Simulation summary

r2SCAN+rVV10 predicts that a V_O–2H complex near the a-Al2O3/monolayer MoS2 interface (1.5 angstroms inside the Al2O3 (amorphous) from interface 1) (remark: one site in one model; includes a wider rearrangement of the stack; a lower structure may be missing; not checked against measurements) has a binding energy of 2 H relative to free atoms (positive = bound), in charge state +2 before and after of 4.57 eV and a binding energy (positive if bound) relative to 2 free H atoms (Fermi level at the CBM of monolayer MoS2) of 4.57 eV.

HISS gives an N vacancy with added 2 H near the interface of pseudomorphic Al0.25Ga0.75N on GaN(0001) (1.6 Å into the GaN from interface 1, the Ga face, (0001), of GaN against Al0.25Ga0.75N) (remark: one site in one model; its depth differs with its charge; not checked against measurements) a binding energy of 2 H relative to free atoms (positive = bound), in charge state +2 before and after of 3.68 eV.

DFT-r2SCAN predicts that a complex of one oxygen vacancy and 2 hydrogen atoms near the interface of Si4O5N2 on Si(001) (0.6 angstroms inside the Si4O5N2 (amorphous) from interface 1) (remark: one site in one model; not checked against measurements) has a binding energy of 2 H relative to free atoms (positive = bound), in charge state +2 before and after of 4.79 eV, a binding energy of 2 H relative to free atoms (positive = bound), in charge state +1 before and after of 4.93 eV, a binding energy of 2 H relative to free atoms (positive = bound), in charge state 0 before and after of 6.35 eV, an E_b relative to 2 isolated H atoms (E_b > 0 if bound), E_F at the valence band maximum of Si of 6.35 eV, a binding energy w.r.t. 2 gas-phase H atoms (positive when bound), mid-gap Fermi level of Si of 6.35 eV and a binding energy relative to 2 free H atoms (positive if bound), Fermi level at the CBM of Si of 6.35 eV.

DFT-HSE06 predicts that a Si vacancy with added 2 H near the interface of HfO2/SiO2 on Si0.75Ge0.25(001) strained to Si (interface 1 (upper (001) face of Si0.75Ge0.25 under SiO2), 3.1 Å into Si0.75Ge0.25) (remark: one site in one model; not checked against measurements) has a binding energy of 2 H relative to free atoms (positive = bound), in charge state 0 before and after of 6.42 eV and an energy to remove 2 H atoms to the free-atom limit, Fermi level at the top of the Si0.75Ge0.25 valence band of 6.42 eV.